HSE run on trigonal NbWTiO₉ in #156 finished: net magnetic moment = 0.25 μB/atom
LC-ωPBE run on monoclinic MgVO₂ in #12 finished: net magnetic moment = 0.00 μB/atom
DFT-LDA run on trigonal Mo₅S₂Se₆Te₂ in #156, at the lattice parameters of Hf₅S₂Se₆Te₂ finished: net magnetic moment = 0.07 μB/atom
HISS run on trigonal BaMn₂Bi₂ in #164 (remark: not the ground state) finished: net magnetic moment = 2.00 μB/atom
GGA-PBEsol run on SrFe2Sb2 in P-3m1, on the lattice of SrMn2Sb2 finished: net magnetic moment = 1.05 μB/atom
r2SCAN+SOC run on B19 TiAu in Pmma finished: net magnetic moment = 0.56 μB/atom
r²SCAN run on triclinic Mn₈FeCoGa₂ in #2 finished: net magnetic moment = 2.11 μB/atom
rVV10 run on monoclinic Ta₂VMnCo₂ in #12 finished: net magnetic moment = 0.22 μB/atom
GGA-PBEsol run on tetragonal Ta₅Fe in #123, biaxial ε∥ = -2.4%, (100) plane finished: net magnetic moment = 0.07 μB/atom
GGA-PBEsol run on tetragonal YFe₂Ge₂ in #139 finished: net magnetic moment = 0.26 μB/atom
HSE run on orthorhombic Ba₂MnO₃ in #71 finished: net magnetic moment = 0.59 μB/atom
optB86b-vdW run on monoclinic Tl₄IrO₄ in #12 finished: net magnetic moment = 0.29 μB/atom
HSE run on SrMoF6 in C2/m, +1.5% biaxial strain in the (100) plane, other dimensions held finished: net magnetic moment = 0.25 μB/atom
optPBE-vdW run on orthorhombic PtNO₂F₆ in #65, external pressure of 6 GPa finished: net magnetic moment = 0.10 μB/atom
HISS run on monoclinic SnVS₄ in #10 finished: net magnetic moment = 0.17 μB/atom
GGA-PBEsol run on tetragonal SrMnGe in #129 finished: net magnetic moment = 0.72 μB/atom
WC run on hexagonal FeGe finished: net magnetic moment = 0.71 μB/atom; vs observed: FeGe (B20, P213): saturation moment per atom 0.5 μB (bulk, field-saturated helimagnet)
BLYP run on cubic Co₆SiGe in #225 finished: net magnetic moment = 0.76 μB/atom
r2SCAN+SOC run on tetragonal Fe2B in I4/mcm, at 8 GPa finished: net magnetic moment = 1.51 μB/atom; vs observed: Fe2B (CuAl2 type, I4/mcm) at ambient pressure: saturation moment per atom 1.27 μB
GGA-PBEsol run on trigonal TiVTaS₆ in #156, at the lattice parameters of TiSnTaS₆ finished: net magnetic moment = 0.12 μB/atom
GGA-PBEsol run on Sr2Co3O5 in Immm finished: net magnetic moment = 0.71 μB/atom
OFR2 run on rhombohedral ScV₃O₆ in #146 finished: net magnetic moment = 0.60 μB/atom
r²SCAN run on tetragonal Ti₃Mn₂Fe in #123 (remark: doubtful) finished: net magnetic moment = 0.34 μB/atom
DFT-LDA run on Ta2FeCoPd4 in Cmmm finished: net magnetic moment = 0.34 μB/atom
HSE run on orthorhombic FePtNi₂ in #22 finished: net magnetic moment = 1.40 μB/atom
HSE run on V2Se5 in C2/c finished: net magnetic moment = 0.57 μB/atom
AM05 run on VSnO4 in Cmmm finished: net magnetic moment = 0.17 μB/atom
LAK run on LiOsF6 in R-3 finished: net magnetic moment = 0.38 μB/atom
revTPSS run on MgHfCoGa in F-43m, on the lattice of MgHfRhGa finished: net magnetic moment = 0.22 μB/atom
TPSS run on NbNiGe in F-43m, on the lattice of NbNiSn finished: net magnetic moment = 0.00 μB/atom
r²SCAN run on tetragonal Y₂MoO₂ in #139 (remark: not the ground state) finished: net magnetic moment = 0.80 μB/atom
DFT-LDA run on rhombohedral LaFeO₃, external pressure of 2.5 GPa finished: net magnetic moment = 0.62 μB/atom; vs observed: LaFeO3 (orthorhombic perovskite, Pnma) at ambient pressure: saturation moment per atom 0.0088 μB (single crystal, in a saturating field, weak ferromagnetic moment of canted antiferromagnet, bulk)